Task: estimate the r²SCAN result for Cu2Y2Zn in P4/mbm, no. 127.
Answer: states at the Fermi level 0.86 per eV per atom

Q: What does r²SCAN give for MgPd9Sb2 in P4/mmm, no. 123?
A: The states at the Fermi level is 0.23 per eV per atom.

Task: estimate the r²SCAN result for Cr4SbSe8 in R-3m, no. 166.
Answer: states at the Fermi level 0.40 per eV per atom

Q: What does r²SCAN give for PdRh6Ru in P4/mmm, no. 123?
A: The states at the Fermi level is 1.12 per eV per atom.

Q: What does r²SCAN give for Co5Ti7Zr in Imm2, no. 44?
A: The states at the Fermi level is 1.04 per eV per atom.

Task: estimate the r²SCAN result for LaPt4Si in Cmcm, no. 63.
Answer: states at the Fermi level 0.33 per eV per atom

Task: estimate the r²SCAN result for O4PdV in I41md, no. 109.
Answer: states at the Fermi level 0.028 per eV per atom

Task: estimate the r²SCAN result for Sr2Pt4GeSb3 in P-4m2.
Answer: states at the Fermi level 0.47 per eV per atom

Task: estimate the r²SCAN result for EuNiAs2 in Cmcm.
Answer: states at the Fermi level 0.47 per eV per atom

Q: What does r²SCAN give for Ag3La2Zn2 in Cmcm, no. 63?
A: The states at the Fermi level is 0.71 per eV per atom.

Task: estimate the r²SCAN result for Ni6PtRh5 in Immm, no. 71.
Answer: states at the Fermi level 1.04 per eV per atom

Q: What does r²SCAN give for Cr3FeTi2 in R-3m, no. 166?
A: The states at the Fermi level is 0.58 per eV per atom.